At the r²SCAN level, an In atom (with a share of the trapped electrons; neighbours O at 2.01, 2.17 and 2.22 Å; nearest metal In at 2.81 Å; 2.04 Å from the defect) at an O vacancy (charge 0; the missing O was bonded to 3 In and 1 Zn; nearest metals In at 1.5 Å, In at 2.0 Å, In at 2.4 Å, Zn at 2.5 Å and Zn at 3.1 Å) in amorphous InGaZnO4 (remark: a learned potential made the glass) shows a number of s electrons gained within the atom's sphere on introducing the defect of 0.11.

At the ωB97M-V/SMD//B3LYP-D4 level, the first transition state in the aqueous cleavage of the Si-C bond of Si(OH)3-CH3 (a cluster model of a low-k organosilicate) by OH⁻ with N(CH3)4⁺ (3 further explicit waters, etchant at 1 mol/L, its parts already together, associative path; at this point: Si-O forms) shows a Si-C Wiberg bond order (bond to the leaving group) of 0.79, an IAO charge on the central Si atom of 1.78 e, an IAO charge q(C) of the leaving atom of -0.92 e and a forming-bond Si–O Wiberg index of 0.23.